DFT results

Si–N bond-breaking reaction between OH⁻ and a cluster mimicking silicon nitride (Si(NH2)2(OH)-NHSiH3) under aqueous conditions, microsolvated by 3 extra waters, 1 mol/L etchant, associative route, not the most favorable path found
functional: PBE0-D3(BJ)/SMD//B3LYP-D4
remark: this method missed its lab check; ωB97M-V's Si-N barriers are far below those from measured etch rates
Gibbs free energy barrier at 25 °C (largest rise from the reactants or any preceding minimum): 62.5 kJ/mol

Ti–O bond-breaking reaction in the etching of TiO2 by aqueous HF2⁻ with NH4⁺, modeled by the Ti(OH)3-OTi(OH)3 cluster, reactants plus 3 explicit H2O, preformed etchant complex conc. 1 M, incoming group attaches to the metal first
functional: ωB97M-V/SMD//B3LYP-D4
remark: this method missed its lab check; the metal has fewer neighbors than in many solids, so may react far more easily than its film; the metal may hold too few waters; ωB97M-V's barriers on metals are below measured ones; forms with a further bridge, which can be much lower, were left out
Gibbs free energy barrier at 25 °C (largest rise from the reactants or any preceding minimum): 53.2 kJ/mol
log10 of the pseudo-first-order Eyring rate constant per bond in s⁻¹ at 25 °C and 1 mol/L preassociated etchant: 3.5

HF-assisted Si(NHSiH3)2F-NHSiH3 + H2O reaction (aqueous Si–N cleavage, silicon nitride cluster model), microsolvated by 3 extra waters, 1 mol/L etchant, associative route, not the most favorable path found
functional: ωB97M-V/C-PCM//B3LYP-D4
remark: this method missed its lab check; ωB97M-V's Si-N barriers are far below those from measured etch rates
Gibbs free energy barrier at 25 °C (largest rise from the reactants or any preceding minimum): 73.3 kJ/mol

the aqueous cleavage of the In-N bond of InCl2(H2O)-NH2 (a cluster model of InN) by OH⁻, 3 further explicit waters, etchant at 1 mol/L, hydrolysis
functional: r²SCAN-D4/SMD//B3LYP-D4
remark: this method missed its lab check; the metal has fewer neighbors than in many solids, so may react far more easily than its film; the metal may hold too few waters; ωB97M-V's barriers on metals are below measured ones
Gibbs free energy barrier at 25 °C (largest rise from the reactants or any preceding minimum): 42.3 kJ/mol
log10 of the Eyring rate constant per bond (s⁻¹) at 25 °C and 1 M etchant: 5.4